Computed values

fluorite-type cobalt disilicide (Fm-3m, No. 225), (110) surface, d_slab = 5.6 Å / DFT-PBE / density of states within about 0.2 eV of the Fermi level: 0.497 states/eV per atom
tetragonal AgW4 (I4/mmm, No. 139), (110) surface, d_slab = 4.6 Å / MACE-MPA-0 (machine-learned potential) / surface energy: 2.19 J/m2
Sb2SSeTe, isolated sheet / PBE0@PBE (remark: doubtful) / ionization energy: 5.64 eV
trigonal Ga3InSe2S2 (P3m1, No. 156), Sb-on-Se substitution (site 1 of 2), 1 out of 8 / DFT-PBE (remark: doubtful: it includes the strain energy of another functional's geometry) / substitution energy: 2.08 eV
rhombohedral NbTaAgLiO6 (R3, No. 146) / DFT-PBEsol (remark: doubtful) / hole mass (harmonic mean over directions): 1.895 m_e
orthorhombic Cd4STe2Se (Pmm2, No. 25) / Stillinger-Weber (force field) / volume: 29.9 Å³/atom
FeB, (010) film, about 7 Å thick, with Mn for the outermost Fe / DFT-PBE / work function: 4.59 eV
brannerite-type cadmium metavanadate, (010) surface, d_slab = 3.5 Å / vdW-DF-C09 / electron affinity: 5.15 eV
hexagonal Zn3MgTe4 (P63mc, No. 186) / DFT-PBEsol (remark: doubtful: it includes the strain energy of another functional's geometry) / formation energy: -0.48 eV/atom
β-nickel diarsenide, (010) surface, d_slab = 11.5 Å / DFT-PBEsol / work function: 4.87 eV
trigonal Mg2AsI (P3m1, No. 156), -0.75% biaxial strain in the (0001) plane, indexed on the ordered cell / DFT-PBEsol / calculated widest gap near the Fermi level: 0.770 eV / calculated gap between filled and empty levels: 0.770 eV
trigonal ZnMgSe2 (P3m1, No. 156) / PET-OMat-S+D3(BJ) (machine-learned potential) / elastic constant C44: 15.46 GPa
ZrHfO4 (P21/m), (010) surface, 6.9 Å film / MS2 / electron affinity: 2.35 eV
tetragonal CuCaF4 (I4/mcm, No. 140), O-on-F substitution, 1 out of 16 / SevenNet-0 (machine-learned potential) / substitution energy: 2.68 eV
monoclinic GeSiO4 (P21/c, No. 14), neutral vacant Si site, simulation box of 36 atoms / PBE+D3(BJ) (remark: doubtful: the moment doesn't fit the electron count, so bands are partly filled on this k-mesh) / net spin moment of the cell: 3.536 μB / largest spin moment on one atom: 0.467 μB
orthorhombic Cu2GeSe3 (Imm2), (100) surface, 10.1 Å film / DFT-r2SCAN / electron affinity: 5.08 eV
WMoS2Se2 (P-6m2), neutral Mo-on-Se antisite, 24-atom cell, from the pure elements / DFT-PBE (remark: doubtful: it includes the strain energy of another functional's geometry) / formation energy: 4.68 eV
orthorhombic IrCoHfSi2 (Cmme, No. 67), (110) surface, d_slab = 9.5 Å / WC / calculated band gap: 0.00 eV
monoclinic Mo3WO12 (Cm, No. 8), isolated sheet, layer count 2 / DFT (LDA) / cleavage energy: 0.41 J/m2
NbS2 (P63mc), sheet, 3 layers / PBE+D3(BJ) / cleavage energy: 0.59 J/m2
tetragonal Ge2SiC (P-4m2, No. 115), neutral Ge-on-Si antisite defect, 32-site supercell, all Δμ = 0 relative to the elemental phases / DFT-PBEsol / formation energy: 0.12 eV
CsCdF3 (R-3m), Ba substituting for Cs, under +3% of biaxial strain in the (111) plane (on the ordered crystal's own axes), 1 in 8 / PET-OMat-S (machine-learned potential) / substitution energy: -2.36 eV
orthorhombic B3Sb2As (Imm2, No. 44), (100) surface, d_slab = 3.6 Å / SCAN / calculated smallest direct gap: 1.538 eV
cubic ZnMgSc4S8 (F-43m, No. 216), neutral Zn-on-Sc antisite defect, simulation box of 28 atoms / DFT-PBEsol / mean outward shift of the defect site's first shell of neighbours: -0.030 Å / largest shift of a host atom: 0.043 Å
monoclinic FeNi (C2/m, No. 12), (100) surface, d_slab = 8.1 Å / DFT-r2SCAN / work function: 4.92 eV
cadmium telluride, (110) surface, d_slab = 9.3 Å / HSE06@PBE / electron affinity: 3.69 eV; vs observed: CdTe (F-43m): electron affinity = 4.2 eV
trigonal AlGaInSb3 (P3m1, No. 156), (11-20) surface, d_slab = 4.4 Å / DFT (LDA) (remark: doubtful: it includes the strain energy of another functional's geometry) / surface energy: 0.54 J/m2
monoclinic Pb3Sn2Ge3Te2Se6 (Cm, No. 8) / DFT (LDA) / calculated band gap: 0.69 eV
orthorhombic Sc3ZrB2C4 (Amm2, No. 38) / DFT-PBEsol / formation energy: -0.65 eV/atom
orthorhombic Ca3GeS (Imma, No. 74) / MACE-MPA-0 (machine-learned potential) / formation energy: -1.07 eV/atom
rock-salt GaN (Fm-3m), (001) surface, 12.8 Å film / DFT-PBE / ionization energy: 4.69 eV; vs observed: GaN (P63mc): ionisation energy = 7.5 eV (p-type; sum of electron affinity and band gap)
Cd3HgS4 (P-43m) / DFT-PBEsol / bulk modulus: 61 GPa